First-principles data

| Compound | Case | Theory | Remark | Result |
|---|---|---|---|---|
| surface obtained from clean α-Al₂O₃(11̄02) by exchanging 0.8 O/nm² for 2 Cl apiece | reaction O(surface) + Cl2(g) → 2 Cl(surface) + 1/2 O2(g), in-plane supercell area: 1.22 nm2 | rev-vdW-DF2//r2SCAN+rVV10 | not checked against measurements | mean reaction energy (from zero up to this coverage) -0.32 eV |
| hydroxylated bixbyite Y₂O₃(111) (3.1 bridging OH/nm²) after adsorption of 0.5 HCl/nm² | reaction HCl(g) → HCl(surface, split or whole), in-plane supercell area: 1.94 nm2 | HSE06//r2SCAN+rVV10 | not checked against measurements | mean reaction energy (from zero up to this coverage) -2.66 eV |
| initially bare rutile SnO2(110), after adsorbing 14.0 H per nm² | reaction 1/2 H2(g) → H(surface), 1.29 nm² cell | r2SCAN+rVV10 | not checked against measurements; a rebuilt layer, which a real surface needn't reach; electrons probably enter the slab's conduction band, so it's sensitive to the cell and method; sensitive to the slab's thickness | mean reaction energy (from zero up to this coverage) -0.37 eV; mean reaction energy (from 9.3 per nm² up to this coverage) -0.01 eV |
| TiSi₂(C54)(001), rearranged from the bare surface, at 15.3 adsorbed O per nm² | reaction O(g) → O(surface), in-plane supercell area: 1.57 nm2 | rev-vdW-DF2//r2SCAN+rVV10 | not checked against measurements; a rebuilt layer, which a real surface needn't reach | mean reaction energy (from zero up to this coverage) -7.20 eV |
| initially bare Rh(100), after adsorbing 13.9 I per nm² | reaction HI(g) → I(surface) + 1/2 H2(g), 1.15 nm² cell | r2SCAN+rVV10 | this method missed its lab check; a rebuilt layer, which a real surface needn't reach; its electronic state is in doubt; r2SCAN+rVV10's magnetism here may be an artefact | mean reaction energy (from zero up to this coverage) -1.40 eV |
| hydroxylated monoclinic ZrO2(001), with 7.5 bridging OH per nm², after replacing 0.9 OH per nm² by Cl | reaction OH(surface) + 1/2 Cl2(g) → Cl(surface) + 1/2 O2(g) + 1/2 H2(g), 1.07 nm² cell | RPBE//r2SCAN+rVV10 | not checked against measurements | mean reaction energy (from zero up to this coverage) 1.49 eV |
| initially unpassivated silver (100) surface with oxygen adsorbed to an areal density of 18.1 atoms/nm² | reaction 1/2 O2(g) → O(surface), in-plane supercell area: 1.33 nm2 | rev-vdW-DF2//r2SCAN+rVV10 | r2SCAN+rVV10 missed its lab check; a rebuilt layer, which a real surface needn't reach; the slab may be too thin | mean reaction energy (from zero up to this coverage) -0.43 eV; mean reaction energy (from 12.0 per nm² up to this coverage) -0.37 eV |
| mixed H/Cl-terminated Ge(100)-(2×1), made from the one-H-per-dimer-atom surface by replacing 6.3 H per nm² with Cl | reaction H(surface) + HCl(g) → Cl(surface) + H2(g), in-plane supercell area: 1.28 nm2 | rev-vdW-DF2//r2SCAN+rVV10 | r2SCAN+rVV10 missed its lab check on metals | mean reaction energy (from zero up to this coverage) -0.65 eV; mean reaction energy (from 4.7 per nm² up to this coverage) -0.58 eV |
| reconstructed hydroxylated tetragonal SrTiO₃(001), SrO-terminated, with OH bridging two Sr and lattice OH, after adsorbing 0.8 HF per nm² | reaction HF(g) → HF(surface, split or whole), in-plane supercell area: 1.21 nm2 | RPBE//r2SCAN+rVV10 | not checked against measurements; a rebuilt layer, which a real surface needn't reach | mean reaction energy (from zero up to this coverage) -1.32 eV |
| AlN(101̄0) surface carrying 13.0 adsorbed chlorine atoms per nm², with no adsorbates beforehand | reaction HCl(g) → Cl(surface) + 1/2 H2(g), in-plane supercell area: 0.93 nm2 | r2SCAN+rVV10 | not checked against measurements; a rebuilt layer, which a real surface needn't reach | mean reaction energy (from zero up to this coverage) -0.46 eV |
| initially bare ZrN(100), after adsorbing 7.2 F per nm² | reaction 1/2 F2(g) → F(surface), 0.84 nm² cell | RPBE//r2SCAN+rVV10 | not checked against measurements | mean reaction energy (from zero up to this coverage) -4.44 eV; mean reaction energy (from 4.8 per nm² up to this coverage) -4.08 eV |
| restructured bare (0001) surface of β-Si₃N₄ following adsorption of 12.0 chlorine atoms per square nanometer | reaction Cl(g) → Cl(surface), in-plane supercell area: 1.50 nm2 | rev-vdW-DF2//r2SCAN+rVV10 | not checked against measurements; a rebuilt layer, which a real surface needn't reach; its edge-sharing tetrahedra may be unusually reactive | mean reaction energy (from zero up to this coverage) -2.84 eV |
| GaN(101̄0) whose top Ga and N atoms carry one NH₂ and one H respectively, after Cl has displaced 6.1 NH₂ per nm² | reaction NH2(surface) + 1/2 Cl2(g) → Cl(surface) + 1/2 N2(g) + H2(g), in-plane supercell area: 0.99 nm2 | RPBE//r2SCAN+rVV10 | not checked against measurements | mean reaction energy (from zero up to this coverage) -0.94 eV |
| H-terminated 4H-SiC(0001̄) (one H per top C) with 3.1 H per nm² replaced by Br | reaction H(surface) + HBr(g) → Br(surface) + H2(g), in-plane supercell area: 0.98 nm2 | r2SCAN+rVV10 | this method missed its lab check on metals; on the hexagonally stacked one of this polytype's two terraces | mean reaction energy (from zero up to this coverage) 0.51 eV; mean reaction energy (from 1.0 per nm² up to this coverage) 0.52 eV |
| rearranged hydroxylated (OH-terminated) hexagonal La₂O₃(0001) surface at an adsorbed HCl coverage of 5.0 nm⁻² | reaction HCl(g) → HCl(surface, split or whole), in-plane supercell area: 1.20 nm2 | rev-vdW-DF2//r2SCAN+rVV10 | not checked against measurements; a rebuilt layer, which a real surface needn't reach | mean reaction energy (from zero up to this coverage) -2.01 eV; mean reaction energy (from 3.3 per nm² up to this coverage) -1.89 eV |
| InP(110) surface carrying 1.4 adsorbed bromine atoms per nm², with no adsorbates beforehand | reaction HBr(g) → Br(surface) + 1/2 H2(g), in-plane supercell area: 1.47 nm2 | HSE06//r2SCAN+rVV10 | r2SCAN+rVV10 missed its lab check on metals | mean reaction energy (from zero up to this coverage) -0.70 eV |
| initially unpassivated tantalum (110) surface with oxygen adsorbed to an areal density of 1.1 atoms/nm² | reaction H2O(g) → O(surface) + H2(g), in-plane supercell area: 0.92 nm2 | r2SCAN+rVV10 | this method missed its lab check | mean reaction energy (from zero up to this coverage) -2.86 eV |
| initially bare rutile GeO2(110), after replacing 2.8 O per nm² by 2 Cl each | reaction O(surface) + 2 HCl(g) → 2 Cl(surface) + H2O(g), 1.07 nm² cell | RPBE//r2SCAN+rVV10 | not checked against measurements; sensitive to the slab's thickness | mean reaction energy (from zero up to this coverage) -0.24 eV; mean reaction energy (from 1.9 per nm² up to this coverage) 0.12 eV |
| initially unpassivated niobium (110) surface with oxygen adsorbed to an areal density of 13.0 atoms/nm² | reaction O(g) → O(surface), in-plane supercell area: 0.92 nm2 | r2SCAN+rVV10 | this method missed its lab check | mean reaction energy (from zero up to this coverage) -7.66 eV |
| GaAs(110) surface carrying 3.0 adsorbed hydrogen atoms per nm², with no adsorbates beforehand | reaction H(g) → H(surface), in-plane supercell area: 1.35 nm2 | HSE06//r2SCAN+rVV10 | r2SCAN+rVV10 missed its lab check on metals | mean reaction energy (from zero up to this coverage) -2.36 eV |
| bare 2×2-reconstructed Si(111) containing adatoms and rest atoms, following bromine adsorption to 11.7 × 10¹⁴ cm⁻² | reaction HBr(g) → Br(surface) + 1/2 H2(g), in-plane supercell area: 1.53 nm2 | RPBE//r2SCAN+rVV10 | r2SCAN+rVV10 missed its lab check on metals; a rebuilt layer, which a real surface needn't reach; this coverage is unstable against its neighbours, or a lower structure was missed | mean reaction energy (from zero up to this coverage) -0.78 eV |
| initially unpassivated iridium (100) surface with chlorine adsorbed to an areal density of 6.8 atoms/nm² | reaction 1/2 Cl2(g) → Cl(surface), in-plane supercell area: 1.18 nm2 | rev-vdW-DF2//r2SCAN+rVV10 | r2SCAN+rVV10 missed its lab check | mean reaction energy (from zero up to this coverage) -2.04 eV; mean reaction energy (from 3.4 per nm² up to this coverage) -2.01 eV |
| diamond(111), with one H on each top C atom, after adsorbing 1.1 O per nm² | reaction O(g) → O(surface), in-plane supercell area: 0.88 nm2 | HSE06//r2SCAN+rVV10 | r2SCAN+rVV10 missed its lab check on metals | mean reaction energy (from zero up to this coverage) -4.25 eV |
| (100) surface of Si₀.₅Ge₀.₅, reconstructed p(2×2) with buckled dimers and initially bare, after adsorbing 3.3 O per square nanometre | reaction H2O(g) → O(surface) + H2(g), in-plane supercell area: 1.23 nm2 | r2SCAN+rVV10 | this method missed its lab check on metals; a rebuilt layer, which a real surface needn't reach; one random arrangement of the alloy | mean reaction energy (from zero up to this coverage) -1.51 eV |